S1 Se7 Sn3 V1 (Pm, #6), atomically thin sheet, number of layers: 1 | rVV10 | net spin moment: 0.05 μ_B/atom
Ir1 O8 V2 W1 (Imm2, #44), (100) slab, slab thickness = 9.8 Å | DFT (PBEsol) | net spin moment: 0.12 μ_B/atom